[DFT (r2SCAN)] HfRhPt4 (space group C2/m): ε′(633 nm) = -10, imaginary relative permittivity (2nk) at 633 nm = 24